First-principles data

β-Si3N4(0001) with 6.0 NH2 and 6.0 NH per nm², band of the scissor of NH2 bonded to Si (mixed with the antisymmetric deformation of CH3 bonded to N; one mode per cell) at the reacting site after the step N-H* + SiMe2(NMe2)2 → N-SiMe2(NMe2)* + HNMe2, 1.5 nm² cell by PBEsol (remark: such values missed their lab check in r2SCAN+rVV10; the product may have lower forms) → harmonic wavenumber 1458 cm-1
silicon, pair made of substitutional N and substitutional N, charge 0, D3d symmetry, local vibrational mode: the highest of 2, shared by the defect's N and N, 2-fold degenerate by HSE06 at r2SCAN's lattice → harmonic wavenumber (64-site cell, one k-point) 687 cm-1
clean Si0.5Ge0.5(001)-2×1, band of the Si-Si stretch of SiH bonded to two Cl and Si (mixed with the motion of the slab's own bonds; symmetric Si-Cl stretch of Cl bonded to Si; one mode per cell) at the reacting site after the step SiH2Cl2(g) → SiHCl2* + H* (at the two atoms of one dimer (bare Si and bare Si)), 2.5 nm² cell by PBEsol (remark: the product may have lower forms) → harmonic wavenumber 436 cm-1
IGZO (P2/m), pair made of antisite Ga on the Zn sublattice and interstitial O, Ga and Zn ordered in rows, charge -1, C1 symmetry, local vibrational mode: the only one found about its light atoms by r2SCAN (remark: its lab check passed, but had no case like this; further local modes may be missing) → harmonic wavenumber 925 cm-1, harmonic wavenumber (¹⁸O in place of ¹⁶O at the defect's O) 892 cm-1
hydroxylated α-cristobalite SiO2(101) (single silanols, 4.9 OH/nm²), band of the O-H stretch of OH bonded to Si (2 modes per cell) at the reacting site before the step O-H* + Si(nPr)Cl3 → O-Si(nPr)Cl2* + HCl, 1.6 nm² supercell by r2SCAN+rVV10 (remark: such values missed their lab check in r2SCAN+rVV10) → harmonic wavenumber (intensity-weighted mean) 3773 cm-1, anharmonic wavenumber (Morse estimate) 3582 cm-1, harmonic wavenumber with D in place of H 2747 cm-1
a-Si2N2O surface (1.7 NH2 nm⁻², 3.4 OH nm⁻², 3.4 NH nm⁻²), band of the Si-O stretch of OH bonded to Si (the lower in wavenumber of 2 such; 2 modes per cell), 1.2 nm² supercell by r2SCAN+rVV10 (remark: such values missed their lab check in r2SCAN+rVV10; one small patch, and a learned potential made the glass) → harmonic wavenumber (intensity-weighted mean) 886 cm-1
beta-Ga2O3 (C2/m), Hf on Ga's site next to interstitial H, charge 0, at a 6-fold site of Ga, Cs symmetry, local vibrational mode: the 3rd highest of 3 by RPBE at r2SCAN's lattice → harmonic wavenumber (80-site cell, one k-point) 1124 cm-1
germanium, pair made of substitutional N and a H interstitial, at the measured lattice, charge 0, C3v symmetry, local vibrational mode: the highest of 4, mainly a stretch of N-H by HSE06 (remark: rough, as the stretch pulls hard on its neighbours) → harmonic wavenumber (64-site cell, one k-point) 2755 cm-1
monoclinic hafnium oxide (P21/c), pair made of an Al substitutional on Hf and a N substitutional on O, charge +2, at a 3-fold site of O, C1 symmetry, local vibrational mode: the only one by RPBE at r2SCAN's lattice (remark: its lab check passed, but had no case like this) → harmonic wavenumber 963 cm-1
4H-silicon carbide, pair made of a Cl substitutional on C and an O interstitial, 4H polytype, charge -1, Cs symmetry, local vibrational mode: the only one found about its light atoms by PBEsol at r2SCAN's lattice (remark: further local modes may be missing) → harmonic wavenumber 1016 cm-1
gaseous Ru(OH)⁻, quintet, anion of: hydroxoruthenium by ωB97X-D3(BJ) (remark: a ground state's spin is unsure) → harmonic wavenumber (mode 1 of 3 in ascending order) 471 cm-1, harmonic wavenumber (mode 2 of 3 in ascending order) 512 cm-1, harmonic wavenumber (mode 3 of 3 in ascending order) 3868 cm-1
ordered Hf0.5Zr0.5O2 (Pc), pair made of a Sr substitutional on Hf and a H interstitial, polar orthorhombic phase, Hf and Zr in alternate (001) planes, charge -3, C1 symmetry, local vibrational mode: the 3rd highest of 3 by RPBE at r2SCAN's lattice → harmonic wavenumber 1089 cm-1